According to r2SCAN, the (110) facet of Co6TaSc (Fm-3m) has an electron work function of 4.37 eV.
According to r2SCAN, LiSbN2 (R-3m) has a ΔHf of -0.06 eV per atom.
At the r²SCAN+U level, Fe14Mn2CaO24 (C2/m) shows a ΔHf of -1.77 eV per atom.
According to HSE06, TiY2O2N2 (R3m) has a calculated energy band gap of 1.78 eV.
According to r2SCAN, Cu8Si (Fm-3m) has a density ρ of 8.52 g/cm3, an energy relative to competing phases of 30 meV per atom, an energy of cohesion of 4.00 eV per atom and a N(EF) of 0.24 per eV per atom.
According to r2SCAN, the (11-20) facet of MoNaKO4 (P3m1) has a surface energy γ of 0.27 J m-2.
At the r2SCAN level, MoAl12 (Im-3) shows a bulk modulus K of 96 GPa.
According to r2SCAN, Al3Cu4Ni4Co9Y4 (P6/mmm) has a mean atomic volume of 14.3 Å³/atom.